Calculated properties

DFT (r2SCAN) predicts that Ta2NbCo3Si3 in Imm2 has a calculated least direct gap of 1.73 eV.
DFT (r2SCAN) gives trigonal Zr3Ta8C7 in P-3m1, No. 164 a volume of 14 Å³ per atom.
r2SCAN+rVV10 gives monoclinic Li2MgSiTe2Se2 in C2, No. 5 a magnetic moment of 0.0 μB per atom.
hybrid DFT (HSE06) predicts that orthorhombic K2MgO2 in Ibam, No. 72 has a volume of 17 Å³ per atom.
DFT (r2SCAN) predicts that Ir2Al in P2/m has a density of 16.42 g/cm³, an energy above competing phases of 79 meV/atom, a cohesive energy of 6.56 eV/atom and a states at Fermi level of 0.49 per eV per atom.
DFT (r2SCAN) gives the (10-10) facet of hexagonal Li3N in P6_3/m, No. 176 a work function of 2.2 eV.
DFT (r2SCAN) predicts that monoclinic Ta5Zn in P2_1/m, No. 11 has a volume of 17 Å³ per atom.
DFT (r2SCAN) gives cubic MgPd2Sn in Fm-3m, No. 225 a magnetic moment of 0.0 μB per atom.
In experiments on CaF2 (Fm-3m), the bulk modulus is 86.4 GPa (fluorite, isotropic polycrystal average). r2SCAN+rVV10 predicts that cubic CaF2 in Fm-3m, No. 225 has a bulk modulus of 93 GPa.
r2SCAN+rVV10 predicts that triclinic Cs8Na2In2OS7 in P1, No. 1 has a magnetic moment of 0.0 μB per atom.
DFT (r2SCAN) gives orthorhombic Sc2Ti3CN4 in Cmcm, No. 63 a density of 4.85 g/cm³, an energy above competing phases of 39 meV/atom, a cohesive energy of 6.72 eV/atom and a states at Fermi level of 0.23 per eV per atom.
DFT (r2SCAN) predicts that the (110) facet of tetragonal Sr4Ti3GeO12 in P4/mmm, No. 123 has a surface energy of 1.6 J/m².
r2SCAN+rVV10, against HSE06's band edges gives B on C's site in 2H-SiC in P63mc a defect's acceptor level, above the valence-band top of 0.82 eV, a defect's deepest level, from the nearer band edge of 0.82 eV, a peak energy of the acceptor's emission of 2.10 eV and a defect's classical barrier to capture of 4.68 eV.
DFT (r2SCAN) predicts that trigonal BaRuO3 in P321, No. 150 has a bulk modulus of 82 GPa.
DFT (r2SCAN) gives the (101) facet of tetragonal ScAl2Ge in I4/mmm, No. 139 a work function of 4.4 eV.
spin-polarised G0W0 from HSE06 (with r2SCAN+U's spin-orbit coupling added) predicts that monoclinic Li3As4O12 in C2/m, No. 12 (start: HSE06) has a splitting of the conduction edge between the spins by G0W0 from HSE06 with spin-orbit coupling of 3.70 eV.
r2SCAN+rVV10 gives orthorhombic HgBe2Te3 in Cmc2_1, No. 36 a density of 6.44 g/cm³, an energy above competing phases of 34 meV/atom and a cohesive energy of 3.00 eV/atom.
r2SCAN+rVV10 predicts that the (01-13) facet of trigonal AcO in P-3m1, No. 164 has a work function of 2.7 eV.
the study of a defect (r2SCAN, against HSE06's band edges) predicts that interstitial H in Ba3Si2Te6 in R-3c has a defect's formation energy in mid-gap, under the growth that favours it of 1.71 eV.
hybrid DFT (HSE06) gives orthorhombic AlSiCN in Pmm2, No. 25 a calculated band gap of 2.3 eV.
hybrid DFT (HSE06) gives tetragonal Zn6Ga5SbSe16 in P-4, No. 81 a calculated band gap of 0.8 eV.
DFT (r2SCAN) predicts that Ba2Gd2Co6B6Br in P4/nmm (remark: the magnetic order is undecided) has a magnetic moment of 0.0 μB per atom.
r2SCAN+U predicts that orthorhombic CaMg14CoO16 in Pmmm, No. 47 has a density of 3.74 g/cm³ and an energy above competing phases of 37 meV/atom.
DFT (r2SCAN) gives La3Ge2Si in Cmcm a bulk modulus of 65 GPa.